Si: the Si(001) surface with 3 O and 3 H added, structure 6bb401 by r2SCAN meta-GGA => energy from the start -4.00 eV